Simulation summary

## Mo4N3 (I4/mmm)
GAM results
density of states within about 0.2 eV of the Fermi level: 0.960 states/eV per atom

## zinc-blende SiGe (F-43m), +2% biaxial strain in the (110) plane, other dimensions held
LDA results
energy relative to the unstrained cell: 10.48 meV/atom
mean in-plane stress, positive in tension: 3.866 GPa

## In6NPSb4 (Pmm2)
PBEsol results
bulk modulus: 52 GPa

## Ti2InAl3 (Cmmm)
LDA results
density of states within about 0.2 eV of the Fermi level: 0.452 states/eV per atom

## SrCaAuAs (F-43m)
PET-OMAD-S (machine-learned potential) results
longitudinal speed of sound in a polycrystal: 3.539 km/s
transverse speed of sound in a polycrystal: 1.975 km/s
elastic Debye temperature: 224.8 K

## MoSn2 (I4/mcm)
PET-OMat-S (machine-learned potential) results
elastic constant C44: 56.83 GPa
Poisson's ratio (Hill average): 0.234
longitudinal speed of sound in a polycrystal: 4.951 km/s
transverse speed of sound in a polycrystal: 2.916 km/s
elastic Debye temperature: 348.4 K

## Heusler TiPd2Sn
HSE06 results
volume: 16.4 Å³ per atom

## Na3WO3F3 (R3)
r2SCAN+D3(BJ)-ATM results
remark: doubtful
hole mass (harmonic mean over directions): 8.854 m_e

## In2SiSTe2 (P3m1)
PBEsol results
remark: doubtful: it relaxed to a cell whose proportions differ from the given one's by over 8%
volume: 24.8 Å³ per atom

## MgCdZn2TeSe3 (Cm)
HSE06 results
calculated band gap: 2.16 eV

## Cs2Te5 (C2/m)
HSE06 results
calculated band gap: 1.16 eV

## TaNTe (R-3m)
optPBE-vdW results
formation energy: -0.79 eV per atom

## Hf3ZrGe4Sb4 (I4mm), at 1 GPa
r²SCAN results
volume: 20.6 Å³ per atom

## NbV2S3 (R32)
r²SCAN results
density: 5.720 g/cm³
mean distance to the nearest neighbour: 2.409 Å
lattice constant a: 5.556 Å
lattice constant c: 9.481 Å
mean distance from Nb to its 6 nearest neighbours: 2.455 Å
mean distance from V to its 6 nearest neighbours: 2.425 Å

## Zn3Se2Te (Imm2), +3% biaxial strain in the (001) plane
r²SCAN results
static dielectric constant: 10.5

## Ir2Ni (Immm)
AM05 results
density of states within about 0.2 eV of the Fermi level: 1.091 states/eV per atom
mean Fermi velocity: 3.758 10⁵ m/s

## ZrTi2AgN (P4/mmm)
LDA results
remark: doubtful: it includes the strain energy of another functional's geometry
formation energy: -0.96 eV per atom

## HfPtNiCu (F-43m)
r²SCAN results
density: 14.06 g/cm³
mean distance to the nearest neighbour: 2.669 Å
lattice constant a: 6.164 Å
mean distance from the Cu site to its 8 nearest neighbours: 2.669 Å

## RhGe2 (I4/mcm)
PET-OMAD-S (machine-learned potential) results
bulk modulus: 140 GPa

## Rb4HClBr2 (P2/m), -3% uniaxial strain along [001], other dimensions held
DD-r2SCANH results
calculated smallest direct gap: 6.732 eV

## Zr2AgAl (P4/mmm), +1% [110] uniaxial strain
LDA results
mean Fermi velocity: 3.480 10⁵ m/s

## WPtAg (P4/nmm)
PBEsol results
lattice constant a: 2.776 Å
lattice constant c: 12.21 Å
density: 17.19 g/cm³
mean distance to the nearest neighbour: 2.724 Å

## Ga4Al2N3As3 (P-4m2)
PET-OMat-S (machine-learned potential) results
remark: without LO-TO splitting
highest zone-center phonon frequency: 503 cm⁻¹

## BaCuZnGa2 (I-4m2)
PBEsol results
bulk modulus: 59 GPa

## Mg2AlIn3Se8 (R-3m)
r2SCAN+D3(BJ) results
mean electronic relative permittivity: 6.708
long-wavelength refractive index (mean over directions): 2.590

## PbZn3SSe3 (Cm)
PBEsol results
bulk modulus: 42 GPa

## Li3Cr2MoO6 (C2/m)
PBEsol+DMFT results
calculated band gap: 1.28 eV

## B5N3PAs (Imm2), under biaxial strain of +4.5% in the (100) plane, other dimensions fixed
HSE06 results
calculated band gap: 1.08 eV

## Nb5Ni (Cmmm), at 5 GPa
PET-MAD-S 1.6 (machine-learned potential) results
remark: without LO-TO splitting
highest zone-center phonon frequency: 243 cm⁻¹

## Sr2ScSbO6 (I4/m)
HISS+SOC results
calculated band gap: 6.66 eV

## SrZnOTe (P63mc), -1.5% biaxial strain in the (10-10) plane
HSE06 results
calculated smallest direct gap: 2.945 eV

## Y3ScC2 (R-3m)
PBEsol results
density of states within about 0.4 eV of the Fermi level: 0.821 states/eV per atom
shear modulus (Hill average): 28.76 GPa
Young's modulus (Hill average): 75.19 GPa
elastic constant C11: 153.4 GPa
elastic constant C12: 53.99 GPa
elastic constant C13: 22.49 GPa